A Ga atom (bonded to 5 O; to 4 O without the defect; 2.60 Å from the defect) at interstitial H (charge +1; as a hydroxyl; nearest metals Ga at 2.5 Å, In at 2.6 Å, Ga at 2.6 Å, In at 2.7 Å and In at 2.9 Å) in amorphous indium gallium oxide with an atomic In:Ga ratio of 1:2 was studied in HSE06 on r²SCAN geometries (remark: such values missed their lab check; a learned potential made the glass), where its C_Q(⁷¹Ga) equals 18.2 MHz.

Within DFT-r2SCAN, a Ga atom (bonded to 5 O; 3.61 Å from the defect) at an O vacancy (charge 0; the missing O was bonded to 2 Ga and 2 Zn; nearest metals Zn at 1.6 Å, Zn at 1.6 Å, Ga at 1.9 Å, Ga at 2.5 Å and Ga at 3.5 Å) in amorphous gallium zinc oxide with an atomic Ga:Zn ratio of 2:1 (remark: such values missed their lab check; a learned potential made the glass) is found to have a C_Q(⁷¹Ga) of 7.9 MHz and a η (EFG) of 0.78.

Within HSE06 on r²SCAN geometries, a Ga atom (bonded to 5 O; 3.03 Å from the defect) at an O vacancy holding two H (charge +2; as one H on metal and a hydroxyl; the missing O was bonded to 2 Ga and 1 Zn; nearest metals Ga at 1.8 Å, Ga at 1.9 Å, Zn at 2.6 Å, Ga at 2.9 Å and Ga at 3.7 Å) in amorphous In-Ga-Zn oxide (In:Ga:Zn = 1:4:1) (remark: such values missed their lab check; a learned potential made the glass) is found to have a C_Q(⁷¹Ga) of -8.0 MHz.

A Ga atom (neighbours O at 1.81, 1.88, 1.90 and 2.25 Å; H at 1.66 Å; nearest metal Zn at 2.75 Å; 1.66 Å from the defect) at an O vacancy holding one H (charge -1; as H on metal; the missing O was bonded to 2 Ga and 1 Zn; nearest metals Zn at 1.7 Å, Ga at 1.9 Å, Zn at 2.5 Å, Zn at 3.0 Å and Ga at 3.1 Å) in amorphous gallium zinc oxide with an atomic Ga:Zn ratio of 1:1 was studied in LAK on r²SCAN geometries (remark: such values missed their lab check; a learned potential made the glass; metals trap two of the electrons; includes a lasting rearrangement of the glass), where its C_Q(⁷¹Ga) equals -17.9 MHz and its η (EFG) equals 0.13.

A Ga atom (bonded to 4 O; 3.75 Å from the defect) at interstitial H (charge -1; as a hydroxyl; nearest metals In at 2.3 Å, In at 2.5 Å, Zn at 2.5 Å, Zn at 2.6 Å and Zn at 2.7 Å) in amorphous phase of In-Ga-Zn-O with 2:1:3 cation stoichiometry was studied in LAK on r²SCAN geometries (remark: such values missed their lab check; a learned potential made the glass; metals trap two of the electrons, and in HSE06 such forms are almost never as stable as charge +1), where its C_Q(⁷¹Ga) equals 12.8 MHz.

A Ga atom (bonded to 4 O; 3.16 Å from the defect) at interstitial H (charge -1; as a hydroxyl; nearest metals Ga at 2.4 Å, Ga at 2.5 Å, Ga at 2.9 Å, Ga at 3.0 Å and Ga at 3.2 Å) in amorphous gallium zinc oxide with an atomic Ga:Zn ratio of 5:1 was studied in LAK on r²SCAN geometries (remark: such values missed their lab check; a learned potential made the glass; metals trap two of the electrons; includes a lasting rearrangement of the glass), where its C_Q(⁷¹Ga) equals 8.9 MHz.

Within HSE06 on r²SCAN geometries, a Ga atom (bonded to 5 O; 3.05 Å from the defect) at an O vacancy (charge +2; the missing O was bonded to 1 In and 2 Ga; nearest metals Ga at 2.3 Å, Ga at 2.4 Å, In at 2.6 Å, Zn at 2.8 Å and Ga at 3.1 Å) in amorphous phase of In-Ga-Zn-O with 2:3:1 cation stoichiometry (remark: such values missed their lab check; a learned potential made the glass; includes a lasting rearrangement of the glass) is found to have a C_Q(⁷¹Ga) of 15.7 MHz.

A Ga atom (bonded to 5 O; 2.45 Å from the defect) at interstitial H (charge -1; as a hydroxyl; nearest metals Ga at 2.4 Å, Ga at 2.5 Å, Ga at 2.7 Å, Ga at 2.7 Å and Ga at 2.8 Å) in non-crystalline Ga2O3 was studied in DFT-r2SCAN (remark: such values missed their lab check; a learned potential made the glass; metals trap two of the electrons), where its C_Q(⁷¹Ga) equals -10.2 MHz and its η (EFG) equals 0.79.

Within LAK on r²SCAN geometries, a Ga atom (bonded to 4 O; 2.85 Å from the defect) at interstitial H (charge -1; as a hydroxyl; nearest metals Ga at 2.4 Å, Ga at 2.5 Å, Ga at 2.5 Å, Ga at 2.7 Å and Ga at 2.8 Å) in amorphous indium gallium oxide with an atomic In:Ga ratio of 1:5 (remark: such values missed their lab check; a learned potential made the glass; metals trap two of the electrons, and in HSE06 such forms are almost never as stable as charge +1) is found to have a C_Q(⁷¹Ga) of 12.7 MHz.